Calculated properties

According to a learned potential, glassy Si0.54Al0.24Ta0.22O1.57N0.28 has a density of 3.681 g/cm³, a number density of 69.84 atoms/nm³ and a mean coordination of the cations of 4.253.
At the r2SCAN+rVV10 level, glassy B2O3-SiO2-BaO (molar ratio 27.4:40.8:31.8) (remark: a learned potential made the glass) shows a density of 3.355 g/cm³, a Young's modulus of 51.4 GPa, a mean coordination of the cations of 4.58, a mean bond length of 2.065 Å and a formation energy of -2.91 eV/atom.
According to r2SCAN+rVV10, amorphous Si58Al24B18 oxide (remark: a learned potential made the glass) has a density of 2.259 g/cm³, a Young's modulus of 63.4 GPa, a mean coordination of the cations of 3.84, a mean bond length of 1.617 Å and a formation energy of -2.91 eV/atom.
At the r2SCAN+rVV10 level, amorphous Ga52Mg25Zn15Ge8 oxide (remark: a learned potential made the glass) shows a density of 4.759 g/cm³, a Young's modulus of 112 GPa, a mean coordination of the cations of 4.59, a mean bond length of 1.936 Å and a formation energy of -2.13 eV/atom.
According to r2SCAN+rVV10, glassy Si0.67La0.19Al0.14O1.12N0.48 (remark: a learned potential made the glass) has a density of 3.664 g/cm³, a Young's modulus of 118 GPa, a mean coordination of the cations of 4.65, a mean bond length of 1.956 Å and a formation energy of -2.56 eV/atom.
At the r2SCAN level, amorphous Ca70Mg20Cu10 (remark: a learned potential made the glass) shows a density of 1.842 g/cm³, a mean coordination of 12.1, a mean bond length of 3.664 Å and a formation energy of 0.0212 eV/atom.
At the r2SCAN+rVV10 level, amorphous Sb21Ge15Se35Te29 (remark: a learned potential made the glass) shows a density of 5.132 g/cm³, a Young's modulus of 17.6 GPa, a mean coordination of 2.59, a mean bond length of 2.627 Å and a formation energy of -0.0971 eV/atom.
At the r2SCAN+rVV10 level, glassy TiO2-Ta2O5-BaO (molar ratio 67.5:25:7.5) (remark: a learned potential made the glass) shows a density of 5.855 g/cm³, a Young's modulus of 102 GPa, a mean coordination of the cations of 5.86, a mean bond length of 2.039 Å and a formation energy of -3.19 eV/atom.
According to r2SCAN+rVV10, glassy Te50S30P15Si5 (remark: a learned potential made the glass) has a density of 4.235 g/cm³, a Young's modulus of 17.0 GPa, a mean coordination of 2.37, a mean bond length of 2.474 Å and a formation energy of -0.0445 eV/atom.
According to r2SCAN+rVV10, glassy Si0.68Al0.19Zr0.13O0.95N0.64 (remark: a learned potential made the glass) has a density of 3.199 g/cm³, a Young's modulus of 143 GPa, a mean coordination of the cations of 4.32, a mean bond length of 1.797 Å and a formation energy of -2.26 eV/atom.
According to r2SCAN, a-W52Ir27Si21 (remark: a learned potential made the glass) has a density of 16.84 g/cm³, a mean coordination of 12.2, a mean bond length of 2.774 Å and a formation energy of -0.0280 eV/atom.
According to r2SCAN+rVV10, glassy S72P15Se13 (remark: a learned potential made the glass) has a density of 2.312 g/cm³, a Young's modulus of 10.5 GPa, a mean coordination of 2.15, a mean bond length of 2.128 Å and a formation energy of 0.00370 eV/atom.
At the r2SCAN+rVV10 level, glassy La2O3-TiO2-Nb2O5 (molar ratio 38.2:47.3:14.5) (remark: a learned potential made the glass) shows a density of 5.410 g/cm³, a Young's modulus of 84.8 GPa, a mean coordination of the cations of 6.48, a mean bond length of 2.269 Å and a formation energy of -3.50 eV/atom.